First-principles data

Calculations on the H-elimination step cyclo[C(O)CHCH₂CHCHCHCHCH]* → cyclo[C(O)CCH₂CHCHCHCHCH]* + H* on an Rh(100) slab with RPBE//rev-vdW-DF2 (remark: not checked against measurements) yield a ΔE_r (each adsorbed species calculated separately) of 0.60 eV.
Calculations on the loss of one H atom from adsorbed CH₂CH₂NH₂ to the Co/Si-terminated CoSi₂(110) surface, leaving CHCH₂NH₂* and H* with rev-vdW-DF2 (remark: not checked against measurements) yield a ΔE_r (each adsorbed species calculated separately) of 0.16 eV.
Calculations on the reaction TaCp2N* → TaCpN* + (Cp)* on N-terminated ε-TaN(10-11) with RPBE//rev-vdW-DF2 (remark: this method puts whole depositions too far uphill; an adsorbate's ring lies on the surface, and has nearly left its metal) yield a ΔE_r (each adsorbed species calculated separately) of -0.60 eV.
With HSE06-D3(BJ)//r2SCAN+rVV10, we obtain for the reaction N-SiH(NMe2)2* + N → N-SiH(NMe2)(NMeCH2)* + NH (hydrogen abstraction by a radical; following N-H* + SiH(NMe2)3 → N-SiH(NMe2)2* + HNMe2; the grafted Si is bonded to one NH of the surface) on NH₂/NH-terminated β-Si₃N₄(0001) (6.0 and 6.0 nm⁻², respectively) (lateral cell size 1.50 nm²) (remark: not checked against measurements) an overall reaction energy ΔE (isolated reactants → isolated products) of 0.40 eV.
With r2SCAN+rVV10//rev-vdW-DF2, we obtain for the surface reaction NH₃(ads) + O(ads) → NH₂(ads) + OH(ads) on Si-terminated HfSi(210) (lattice parameters b < c < a) (remark: not checked against measurements) a ΔE_r (each adsorbed species calculated separately) of 1.08 eV.
With RPBE//rev-vdW-DF2, we obtain for the elementary step AlH₃Cl(ads) + Cu(ads) → AlH₂Cl(ads) + CuH(ads) on θ-CuAl₂(101) (Al/Cu termination) (remark: this method puts whole depositions too far uphill) a ΔE_r (each adsorbed species calculated separately) of -0.31 eV.
With r2SCAN+rVV10, we obtain for the reaction H* + H* → H2(g) (recombinative desorption) at two bonded surface atoms (In-H and P-H) on otherwise clean InP(110) (1.47 nm² cell) (remark: not checked against measurements) an energy of reaction to the separated products of 0.28 eV, a reaction energy with products still adsorbed of 0.18 eV and an E_des of the gaseous product of 0.10 eV.
Calculations on the reaction Ni(Me-amd)2* → Ni(Me-amd)* + Me-amd* on Ni(111) (Me-amd: N,N'-dimethylacetamidinate) with RPBE//rev-vdW-DF2 (remark: this method puts whole depositions too far uphill) yield a ΔE_r (each adsorbed species calculated separately) of -0.67 eV.
Calculations on the reaction Ge-Ge + H2 → Ge-H + H-Ge of one molecule with one Ge-Ge bond in GeSe (amorphous) (at one representative 2.72 Å bond, attacked Ge coordinated to 2 Se and 1 Ge, leaving Ge coordinated to 2 Se and 2 Ge at 114°, 115° and 127° to that bond) with PBE0-D3(BJ) on r2SCAN+rVV10 geometries (remark: the same calculation in r2SCAN+rVV10 missed its lab check on reaction energies; a learned potential made the glass) yield a net reaction energy E_rxn (reference: molecule in vacuum and empty glass matrix, negative values favorable) of 0.54 eV.
Calculations on the reaction cyclo[CH(SiI2)CHCHCHCH]* → (Cp)* + SiI2* on Si-terminated ZrSi2(021) (axes c < a < b) with rev-vdW-DF2 (remark: not checked against measurements) yield a ΔE_r (each adsorbed species calculated separately) of -0.50 eV.
Calculations on the reaction Se-Se + H2O → Se-OH + H-Se of one molecule with one Se-Se bond in As₂Se₃ (amorphous) (one bond, 2.36 Å, low-TS site, attacked Se: 1 Se, 1 As, leaving Se: 1 Se, 1 As, at 99° to the bond) with r2SCAN+rVV10 (remark: this method missed its lab check on reaction energies; a learned potential made the glass) yield a net reaction energy E_rxn (reference: molecule in vacuum and empty glass matrix, negative values favorable) of 1.02 eV.
Calculations on the dissociation of adsorbed Al(CH₂CHCH₂)Cl into adsorbed AlCl and CH₂CHCH₂ on the Al-terminated NiAl(100) surface with r2SCAN+rVV10//rev-vdW-DF2 (remark: this method puts whole depositions too far uphill) yield a ΔE_r (each adsorbed species calculated separately) of -0.71 eV.
With RPBE//rev-vdW-DF2, we obtain for formation of cyclo[C(CC)CHCHCHCH]* and H* from cyclo[C(CHC)CHCHCHCH]* on the RuAl(110) facet with Al/Ru termination (remark: not checked against measurements) a ΔE_r (each adsorbed species calculated separately) of 0.13 eV.
Calculations on the reaction Hf(NH2)(Cp)* + H* → Hf(NH2)* + CpH* on Hf/N-terminated HfN(100) with r2SCAN+rVV10//rev-vdW-DF2 (remark: this method puts whole depositions too far uphill) yield a ΔE_r (each adsorbed species calculated separately) of 1.87 eV.
With rev-vdW-DF2, we obtain for the splitting of cyclo[CH(O)CHCH₂CH₂CHCH] into cyclohexa-1,3-diene and atomic oxygen on iridium (100) (all species adsorbed) (chd: 1,3-cyclohexadiene) (remark: not checked against measurements) a ΔE_r (each adsorbed species calculated separately) of -0.45 eV.
Calculations on the reaction SiF2CH3* → CH3* + SiF2* on Mo/Si-terminated tetragonal MoSi2(110) with optB88-vdW//rev-vdW-DF2 (remark: not checked against measurements) yield a ΔE_r (each adsorbed species calculated separately) of 0.55 eV.